Compound, System, Theory, Remark, "EB(Ge 3d5/2) (adsorbate-free surface E_vac = 0, calibrated to one experimental line) [eV]", ΔBE(Ge 3d5/2) vs. the substrate peak [eV]
"(2×1)-reconstructed Ge(100) surface with one Ge–OH and one Ge–H per dimer, all Ge–OH on the same side of the row", "surface Ge atom (bonded to 3 Ge, and to Cl of the adsorbate; 1.7 Å below the adsorbate-free surface's top heavy atom) beside reacted Cl2 (split into Cl (on Ge) and Cl (with no bond to the surface)), adsorbed at an areal density of 0.78/nm²", HSE06 ΔSCF on r2SCAN+rVV10 geometries, a 3p hole stands in for the 3d one; other products may be lower, 34.49, 0.54
bare Si0.5Ge0.5(100) slab with surface dimers buckled in a p(2 × 2) pattern, "surface Ge atom (bonded to 2 Ge, and to O of the adsorbate; 0.1 Å above the adsorbate-free surface's top heavy atom) beside reacted H2O2 (split into OH (on Ge and Si) and OH (on Si)), adsorbed at an areal density of 0.82/nm²", PBEsol ΔSCF on r2SCAN+rVV10 geometries, one random arrangement of the alloy; a 3p hole stands in for the 3d one; other products may be lower, 34.53, 0.60